Computed values

With RPBE//rev-vdW-DF2, we obtain for the reaction Rh(CH2CHCHCH2)(Cp)* → Rh(CH2CHCHCH)(Cp)* + H* on Rh(111) precovered with 5.7 NH per nm² (1.57 nm² cell) an energy of the transition state relative to the gas-phase reactant of 2.62 eV.

With r²SCAN+rVV10//rev-vdW-DF2, we obtain for the reaction HCOOH* → CHOH* + O* on Ir(211) precovered with 1.8 CH2CHCH2 per nm² (1.09 nm² cell) (remark: the same calculation in rev-vdW-DF2 missed its lab check on clean surfaces' barriers; any barrier to entering the layer is left out) an energy of the transition state relative to the gas-phase reactant of -0.53 eV.

With r²SCAN+rVV10//rev-vdW-DF2, we obtain for the dissociation of adsorbed CH<sub>3</sub>OH into adsorbed CH<sub>3</sub>O and H on Mo(321) with 2.4 preadsorbed Cp ligands per nm² (1.67 nm² cell) (remark: the same calculation in rev-vdW-DF2 missed its lab check on clean surfaces' barriers; the layer has a lower arrangement that the search missed; any barrier to entering the layer is left out) an energy of the transition state relative to the gas-phase reactant of -0.48 eV.

With rev-vdW-DF2, we obtain for the reaction CH3OH* → CH3O* + H* on Ru(10-15) precovered with 0.6 cymene per nm² (1.69 nm² cell, cymene: p-cymene) (remark: this method missed its lab check on clean surfaces' barriers; the search may have missed a lower arrangement of the layer; any barrier to entering the layer is left out) an energy of the transition state relative to the gas-phase reactant of -0.40 eV.

With optB88-vdW//rev-vdW-DF2, we obtain for the reaction HI* → H* + I* on Si-terminated NbSi2(10-12) precovered with 7.8 F per nm² (1.53 nm² cell) (remark: the same calculation in rev-vdW-DF2 missed its lab check on clean surfaces' barriers; the layer has a lower arrangement that the search missed; the barrier may be too high, as the path starts above the reactants' lowest state; the surface itself rearranges; counts from the reactant's rearranged layer; the top may be too high, as its layer is in a higher form than the reactant's; any barrier to entering the layer is left out) an energy of the transition state relative to the gas-phase reactant of 0.27 eV.

With optB88-vdW//rev-vdW-DF2, we obtain for Cl transfer to the surface (SiCl<sub>4</sub>* → SiCl<sub>3</sub>* + Cl*) on the Si-terminated (112) slab of tetragonal WSi<sub>2</sub> with a preadsorbed Br layer of 6.4 atoms nm⁻² (1.24 nm² cell) (remark: the same calculation in rev-vdW-DF2 missed its lab check on clean surfaces' barriers; the layer has a lower arrangement that the search missed; the surface itself rearranges; counts from the reactant's rearranged layer; the top may be too high, as its layer is in a higher form than the reactant's) an energy of the transition state relative to the gas-phase reactant of 1.44 eV.

Calculations on the reaction Ni(tmeda)Cl2* → NiCl2* + tmeda* on Ni/Si-terminated NiSi(111) precovered with 2.6 H per nm² (1.54 nm² cell, tmeda: tetramethylethylenediamine) with optB88-vdW//rev-vdW-DF2 (remark: the same calculation in rev-vdW-DF2 missed its lab check on clean surfaces' barriers; the path may rise further; any barrier to entering the layer is left out; only an estimate, as no saddle converged) yield an energy of the transition state relative to the gas-phase reactant of -1.68 eV.

With optB88-vdW//rev-vdW-DF2, we obtain for the reaction SiH2I2* → SiHI2* + H* on Si-terminated IrSi(011) (axes b < a < c) precovered with 19.1 Ir per nm² (1.57 nm² cell) (remark: the same calculation in rev-vdW-DF2 missed its lab check on clean surfaces' barriers; the saddle has no imaginary mode on a rigid slab; the surface itself rearranges) an energy of the transition state relative to the gas-phase reactant of -1.33 eV.